DFT results

TaNb2TiCo8 in P3m1
functional: SevenNet-0 (machine-learned potential)
lowest optical phonon at the zone centre (negative if imaginary): 55.11 cm⁻¹

α-Zr in P63/mmc, (10-10) biaxial strain, ε = -3%
functional: DFT (PBE)
lowest optical phonon at the zone centre (negative if imaginary): 65.54 cm⁻¹

K4HF3 in P4/mmm
functional: DFT (PBEsol)
lowest optical phonon at the zone centre (negative if imaginary): 61.51 cm⁻¹

KMgYN2 in P-4m2, at p = 3 GPa
functional: DFT (PBEsol)
lowest optical phonon at the zone centre (negative if imaginary): 63.46 cm⁻¹
mean electronic relative permittivity: 4.866
long-wavelength refractive index (mean over directions): 2.206